compound  space group  system  theory  ⁶⁹Ga quadrupole coupling constant [MHz]  spin density integrated over the atom's Voronoi cell [electrons]
wurtzite GaN  P63mc  As on N's site next to As on N's site, charge +1, spin 1/2, about Cs symmetry, nucleus: Ga with 3 N at 1.92 to 1.93 Å and 1 As at 2.28 Å, 2.28 Å from the atom with the most spin, mean of 2 alike  r2SCAN on HSE06 geometries  12.1  0.001